Computed values

formula & system & method & remark & net s spin on the atom (in its PAW sphere) [electrons] \\
\hline
amorphous InGaZnO$_{4}$ generated with a cooling rate of 3 K/ps & H atom (neighbours Zn at 1.69 Å (which has 4 O), Ga at 2.10 Å (4 O); nearest O at 2.20 and 2.25 Å) with the most spin in its sphere at interstitial H (charge 0; as H on metal; nearest metals Zn at 1.7 Å, Ga at 2.1 Å, Zn at 2.8 Å, Ga at 3.2 Å and In at 3.4 Å) & HSE06 on r2SCAN geometries & a learned potential made the glass; this form is never the stable one in HSE06 & 0.254 \\